First-principles data

[HSE06 hybrid DFT] Nb3Mo13 intermetallic in Pm-3m, point defect Ti_Mo (site 3 of 4), 1 in 26 (remark: doubtful): substitution energy E_sub = -0.40 eV
[r2SCAN meta-GGA] Pt3Al intermetallic in Pm-3m, point defect Pd_Al, 6.25% Pd: a-axis lattice constant = 3.893 Å, average of the 12 shortest interatomic distances from the doping site = 2.788 Å, volume change per atom = 0.267 %
[HSE06 hybrid DFT] V2CoRu intermetallic in P4/mmm (remark: doubtful: the cells may be in different spin or electronic states, so their differences needn't come from the stated change): mixing energy relative to VRu and VCo in the Pm-3m structure = -53.85 meV atom⁻¹
[DFT (PBEsol)] BaPtAl2 intermetallic in Cmcm, neutral point defect V_Ba, 32-atom cell, from the pure elements: defect formation energy = 2.58 eV
[DFT-LDA] Sb4SSeTe4 in R3m, neutral point defect Se_i, 40-atom cell, from the pure elements: defect formation energy = 2.18 eV
[DFT (PBEsol)] rock-salt CdS in Fm-3m: E_onset (α = 10 μm⁻¹) = 2.526 eV, reflectance at 589 nm = 32.22 %, refractive index at 589 nm = 3.620, optical extinction coefficient at a wavelength of 589 nm = 0.128, refractive index at 193 nm = 1.410, optical extinction coefficient at a wavelength of 193 nm = 1.954; vs lab value: CdS (P63mc): refractive index = 2.32
[HSE06+D3] In2SeS in P63mc, sheet, 1 layer: calculated Eg = 2.50 eV
[vdW-DF3-opt1] orthorhombic barium silicide in Pnma: calculated largest energy gap near the Fermi level = 0.644 eV, calculated occupied-unoccupied gap = 0.644 eV; vs lab value: band gap = 1.3 eV